According to r2SCAN+D3(BJ), SnAl$_{2}$Si$_{3}$O$_{11}$ (P1, triclinic) has a volume of 13.2 Å³ per atom.
According to optB88-vdW, Mo$_{3}$TaSe$_{7}$Cl (P1, triclinic) (intermediate pair) (remark: doubtful: it includes the strain energy of another functional's geometry) has a pair association energy (negative favors association) of 0.371 eV.
At the GGA-PBEsol level, the (100) surface of Zr3SnN (Cmcm) (6.9 Å film) shows a surface formation energy of 2.08 J/m^2.
At the r²SCAN level, a neutral missing indium atom (next to 10 In and 2 Y) in Y-In compound YIn$_{7}$ (Fm-3m, cubic) (supercell of 32 atoms) shows an average nearest-neighbor outward relaxation at the defect site of -0.086 angstrom and a maximum displacement of a host atom from its unrelaxed position of 0.542 angstrom.
According to mTASK, neutral hydrogen at an interstitial site in tusionite (MnB$_{2}$SnO$_{6}$) (supercell of 40 atoms) has a total magnetic moment per cell of 19 μ_B and a maximum spin magnetic moment on a single atom of 4.705 μ_B.
At the PBEsol+DMFT level, a niobium atom occupying a hafnium lattice site (next to 4 C and 1 N) in Hf$_{8}$C$_{4}$N$_{3}$ (C2/m, monoclinic) (1/16 substitution) shows a maximum PM-phase persistent d-shell moment of 0.082 μ_B and a maximum equal-time d-shell moment of 1.666 μ_B.
According to r²SCAN, the (11-20) surface of AgZnGa (P3m1) (5.8 Å film) has an average nearest-neighbor distance ⟨d$_{NN}$⟩ of 2.555 angstrom, a slab thickness between the outermost nuclei of 4.268 angstrom and a shortest interatomic distance of 2.535 angstrom.
According to r2SCAN+rVV10, a tin atom occupying a germanium lattice site in titanium nickel germanide TiNi$_{3}$Ge$_{2}$ (P6$_{3}$/mmc, hexagonal) (1/12 substitution) has a DOS within ~0.4 eV of E$_{F}$ of 0.678 states/eV per atom.